Simulation summary

PtRu4V5 (P4/mmm), on the lattice of V5Ru4Co / DFT (PBEsol) / net magnetic moment: 0.17 μB/atom
Si-I / LC-ωPBE / onset of strong absorption (10 per μm): 7.987 eV / reflectance at 589 nm: 18.29 % / refractive index at 589 nm: 2.494 / extinction coefficient at 589 nm: 0.000 / refractive index at 193 nm: 3.174 / extinction coefficient at 193 nm: 0.000; vs observed: refractive index = 3.5 (mid-infrared)